First-principles data

r2SCAN meta-GGA gives an ordered alloy with Be substituting for 1 of 8 In atoms in indium phosphide (InP) in F-43m, No. 216 (neutral In7BeP8 cell of symmetry F-43m, in tension along [111], other stresses relaxed) (remark: on a k-mesh that may miss the band edges) a theoretical Eg at a tensile strain of 0% (highest filled to lowest empty state, 0 if the impurity supplies carriers) of 0.00 eV, a theoretical Eg at a tensile strain of 1% (highest filled to lowest empty state, 0 if the impurity supplies carriers) of 0.00 eV, a theoretical Eg at a tensile strain of 2.5% (highest filled to lowest empty state, 0 if the impurity supplies carriers) of 0.00 eV, a theoretical Eg at a tensile strain of 5% (highest filled to lowest empty state, 0 if the impurity supplies carriers) of 0.00 eV, a theoretical Eg at a tensile strain of 7.5% (highest filled to lowest empty state, 0 if the impurity supplies carriers) of 0.00 eV and a theoretical Eg at a tensile strain of 8.8% (highest filled to lowest empty state, 0 if the impurity supplies carriers) of 0.00 eV.